Simulation summary

[HISS] V_O defect in the vicinity of the interface between HfO2 and the Ga-terminated (001) surface of GaAs, 1.1 Å into the amorphous HfO2 from interface 2, the lower cation-terminated (001) face of GaAs against HfO2, at a site bonded to 1 Ga + 2 Hf (remark: one site in one model; shallow levels aren't counted; includes a wider rearrangement of the stack; the defect moves or rebonds away from this site; a lower structure may be missing): stable charge across the gap of GaAs = 2 e
[TASK] an As dangling bond (backed by two Ga and one As) with added OH near the interface of Al2O3 on As-terminated GaAs(001), 1.2 Å into the GaAs from interface 2, the lower As-terminated (001) face of GaAs against Al2O3 (remark: one site in one model; shallow levels aren't counted; a lower structure may be missing; the passivant doesn't stay bonded at the defect; the defect moves or rebonds away from this site; its depth differs with its charge): stable charge across the gap of GaAs = -2 e